formula	symmetry	method	average DOS within approximately ±0.4 eV of the Fermi level [states/eV per atom]
Hf₃TaS₅Te₃	P3m1	HSEsol	0.264